First-principles data

Task: estimate the DFT-r2SCAN result for the (110) InRh2Y3 surface [P4/mmm] (7.2 Å thick) (remark: doubtful).
Answer: DOS within ~0.2 eV of E_F 0.771 states/eV per atom

Q: What does DFT-PBEsol give for Mo4WTa [Cmmm]?
A: The DOS within ~0.2 eV of E_F is 0.489 states/eV per atom, the Hill shear modulus is 125.2 GPa, the aggregate Young's modulus Y (VRH) is 326.6 GPa, the Poisson's ratio (Voigt–Reuss–Hill average) is 0.304, the aggregate compressional wave velocity V_P is 5.814 km/s and the v_t (polycrystal) is 3.084 km/s.

Task: estimate the DFT-HSE06 result for Ni3PtFeMn [P4mm].
Answer: DOS within ~0.2 eV of E_F 0.362 states/eV per atom, near-E_F spin polarization -37.89 % and largest on-site spin moment 3.903 Bohr magnetons

Task: estimate the WC result for a (001) slab of AuYSi (about 12 Å thick, orientation given in the ordered crystal's axes, with lanthanum in place of the outermost yttrium).
Answer: DOS within ~0.2 eV of E_F 0.569 states/eV per atom

Task: estimate the DFT-HSE06 result for the (010) Al5Ni2Co2Ru surface [Amm2] (4.0 Å thick).
Answer: DOS within ~0.2 eV of E_F 0.262 states/eV per atom, near-E_F spin polarization 16.22 % and largest on-site spin moment 2.028 Bohr magnetons

Q: What does DFT-r2SCAN give for the (101) surface of Ti5Ga3 [I4/mcm] (11.1 Å film) (remark: doubtful)?
A: The DOS within ~0.2 eV of E_F is 0.629 states/eV per atom, the near-E_F spin polarization is 11.49 % and the largest on-site spin moment is 1.266 Bohr magnetons.

Q: What does DFT-r2SCAN give for Cu5Al2Si [I4/mmm]?
A: The DOS within ~0.2 eV of E_F is 0.270 states/eV per atom.

Q: What does v2-sregTM give for the (10-10) Cd2Ca surface [P6_3/mmc] (15.4 Å thick)?
A: The DOS within ~0.2 eV of E_F is 0.543 states/eV per atom.

Task: estimate the DFT-PBEsol result for a (110) slab of Ag3Pt2 (film thickness ~9 Å, {210}-oriented with respect to the parent cubic axes, Li in place of the outermost Ag).
Answer: DOS within ~0.2 eV of E_F 0.585 states/eV per atom

Q: What does DFT-r2SCAN give for Sn2In3RhSc3 [P-62m]?
A: The DOS within ~0.2 eV of E_F is 0.347 states/eV per atom.

Q: What does mBEEF give for a sheet of TaW2S3Se3 [Cm] (1 layer)?
A: The DOS within ~0.2 eV of E_F is 0.350 states/eV per atom.

Q: What does DFT (LDA) give for a (0001) slab of lanthanum metal (thickness t ≈ 15 Å)?
A: The DOS within ~0.2 eV of E_F is 2.464 states/eV per atom.

Q: What does DFT-PBEsol give for Cu2NiCo [P3m1]?
A: The DOS within ~0.2 eV of E_F is 0.902 states/eV per atom, the average v_F is 3.186 10⁵ m/s, the near-E_F spin polarization is -61.39 %, the Hill shear modulus is 77.37 GPa, the aggregate Young's modulus Y (VRH) is 204.9 GPa and the c11 is 313.2 GPa.

Q: What does DFT-HSE06 give for the (100) surface of PdAuAg4 [C2/m] (12.8 Å film)?
A: The DOS within ~0.2 eV of E_F is 0.247 states/eV per atom.

Task: estimate the optPBE-vdW result for the (101) surface of Hf3Zn2 [P4/mmm] (9.5 Å film).
Answer: DOS within ~0.2 eV of E_F 0.907 states/eV per atom

Q: What does r2SCAN+SOC give for the (110) ZnAgSr2 surface [P4/mmm] (10.9 Å thick)?
A: The DOS within ~0.2 eV of E_F is 0.809 states/eV per atom.

Task: estimate the MVS result for the (100) CuPtSc surface [I4mm] (6.7 Å thick).
Answer: DOS within ~0.2 eV of E_F 0.526 states/eV per atom

Q: What does WC give for a (110) slab of MoNb (~9 Å thick, outermost Nb replaced by W) (remark: doubtful)?
A: The DOS within ~0.2 eV of E_F is 0.669 states/eV per atom.

Task: estimate the HSEsol result for ordered Hf0.5Zr1.5N [Amm2].
Answer: DOS within ~0.2 eV of E_F 0.360 states/eV per atom

Q: What does DFT-HSE06 give for the (010) Mo2W2Ta3 surface [P-1] (11.9 Å thick)?
A: The DOS within ~0.2 eV of E_F is 0.686 states/eV per atom.

Task: estimate the DFT-HSE06 result for a (11-20) slab of SnAuPdSb (thickness t ≈ 8 Å).
Answer: DOS within ~0.2 eV of E_F 0.347 states/eV per atom

Task: estimate the DFT (LDA) result for the (001) C54 titanium digermanide surface (10.9 Å thick).
Answer: DOS within ~0.2 eV of E_F 0.745 states/eV per atom

Q: What does r2SCAN+D3(BJ)-ATM give for the (100) Ag3SiTe4 surface [I-42m] (15.4 Å thick)?
A: The DOS within ~0.2 eV of E_F is 0.389 states/eV per atom.

Q: What does DFT-r2SCAN give for the (010) MoTi3Si4 surface [Cmc2_1] (9.9 Å thick)?
A: The DOS within ~0.2 eV of E_F is 0.679 states/eV per atom.

Q: What does DFT-r2SCAN give for a (11-20) slab of NiCoIn2Sb2 (t_film ≈ 9 Å, surface ∥ parent {110}_cubic)?
A: The DOS within ~0.2 eV of E_F is 0.576 states/eV per atom.

Q: What does vdW-DF-cx give for the (10-10) CoTi6S2 surface [P-62m] (5.8 Å thick)?
A: The DOS within ~0.2 eV of E_F is 1.267 states/eV per atom.

Q: What does BLYP give for a (11-20) slab of IrLaAs2 (with a thickness of about 10 Å, orientation given in the ordered crystal's own axes)?
A: The DOS within ~0.2 eV of E_F is 0.544 states/eV per atom.

Q: What does DFT-r2SCAN give for the (10-10) surface of Ba2Cu6P3 [P-62m] (13.3 Å film)?
A: The DOS within ~0.2 eV of E_F is 0.196 states/eV per atom.

Q: What does DFT-PBEsol give for a (11-20) slab of CuAuBa2 (thickness t ≈ 9 Å)?
A: The DOS within ~0.2 eV of E_F is 0.706 states/eV per atom.

Q: What does DFT-PBEsol give for Ca3Sn [P63/mmc]?
A: The DOS within ~0.2 eV of E_F is 0.332 states/eV per atom.

Q: What does DFT-PBEsol give for the (0001) surface of Au3Ag [P63/mmc] (7.2 Å film)?
A: The DOS within ~0.2 eV of E_F is 0.421 states/eV per atom.

Task: estimate the DFT-HSE06 result for the (101) GaFe4Hf5 surface [P4/mmm] (9.2 Å thick).
Answer: DOS within ~0.2 eV of E_F 0.338 states/eV per atom, near-E_F spin polarization 8.15 % and largest on-site spin moment 2.692 Bohr magnetons